Computed values

- RbPt$_{2}$Zn$_{3}$(100) [No. 63]: r²SCAN E$_{ads}$(H) from r2SCAN -0.33 eV
- Hf6BiN2 [P-31m]: r²SCAN (remark: the magnetic order is undecided) largest atomic magnetic moment 0.02 Bohr magnetons, saturation magnetisation μ_0M_s 0.02 T, absolute DOS spin polarization at E$_{F}$ 0.00 %
- SnGeSi$_{2}$ [No. 122]: r²SCAN net spin moment 0.00 μ_B/atom
- PdSi$_{2}$ [No. 225]: r²SCAN mass density 5.63 g/cm^3, energy relative to competing phases 196 meV/atom, energy of cohesion 4.62 eV per atom, density of states at the Fermi level 0.28 per eV per atom
- Ti$_{2}$ZnSb$_{3}$ [No. 42]: r²SCAN bulk modulus B$_{0}$ 78 GPa
- monoclinic NbTe2 [C2/m]: r²SCAN+rVV10 net spin moment 0.00 μ_B/atom
- BaMg2Bi2 [P-3m1]: HSE06 with spin-orbit coupling offset of the lowest direct bandgap above the fundamental bandgap (HSE06 hybrid functional with spin–orbit interaction) 0.00 eV, HSE06 band gap reduction due to spin-orbit coupling 0.64 eV
- In$_{6}$AsP$_{5}$(031) [No. 21]: r²SCAN+rVV10 ionisation energy 5.36 eV
- Mg$_{2}$As$_{2}$O$_{7}$(110) [No. 14]: r²SCAN ionisation energy 7.86 eV
- Ti5Nb4Pt6B18 [P-3m1], (0001) surface: r²SCAN WF 5.55 eV
- LiSrLa$_{3}$ZnSb$_{2}$O$_{12}$ [No. 1]: r²SCAN rigidity modulus 60 GPa, E-modulus 154 GPa
- Mg$_{4}$SbTe$_{2}$I [No. 121]: r²SCAN+rVV10 mass density 3.63 g/cm^3, energy relative to competing phases 78 meV/atom, energy of cohesion 2.89 eV per atom